clean Cu(111), ordered monolayer of the thiol C8H18S (R-SH → RS* + ½ H2, R = octyl), molecules packed at 5.21 per nm², 2 to a cell
functional: BEEF-vdW on rev-vdW-DF2 geometries
remark: not checked against measurements
Φ_bare: 4.99 eV

bare Mo(110), ordered monolayer of the carboxylic acid C13H26O2 (R-COOH → RCOO* + ½ H2, R = dodecyl), 3.58 molecules per nm², 1 per cell
functional: optB88-vdW on rev-vdW-DF2 geometries
remark: not checked against measurements; noisy by about 0.05 eV
Φ_bare: 4.85 eV

bare W(110), ordered monolayer of the carboxylic acid C7H6O2 (R-COOH → RCOO* + ½ H2, R = phenyl), 4.04 molecules per nm², 2 per cell
functional: optB88-vdW on rev-vdW-DF2 geometries
remark: not checked against measurements; noisy by about 0.05 eV
Φ_bare: 5.07 eV

clean Au(111), ordered monolayer of the phosphonic acid C6H7O3P (R-PO(OH)2 → RPO3H* + ½ H2, R = phenyl), molecules packed at 3.92 per nm², 2 to a cell
functional: optB88-vdW on rev-vdW-DF2 geometries
remark: not checked against measurements; noisy by about 0.05 eV; without the herringbone reconstruction
Φ_bare: 5.51 eV

bare Ag(111), ordered monolayer of the thiol C12H10S (R-SH → RS* + ½ H2, R = biphenyl-4-yl), 4.63 molecules per nm², 2 per cell
functional: r²SCAN+rVV10 on rev-vdW-DF2 geometries
remark: not checked against measurements
Φ_bare: 4.52 eV

pristine TiN(100), ordered monolayer of the thiol C10H5F17S (R-SH → RS* + ½ H2, R = 1H,1H,2H,2H-perfluorodecyl), molecules packed at 2.8 per nm², 1 to a cell
functional: optB88-vdW on rev-vdW-DF2 geometries
remark: not checked against measurements; noisy by about 0.05 eV
Φ_bare: 3.20 eV

clean Co(0001), ordered monolayer of the phosphonic acid C11H25O4P (R-PO(OH)2 → RPO3H* + ½ H2, R = 11-hydroxyundecyl), molecules packed at 3.17 per nm², 1 to a cell
functional: optB88-vdW on rev-vdW-DF2 geometries
remark: not checked against measurements; noisy by about 0.05 eV
Φ_bare: 5.24 eV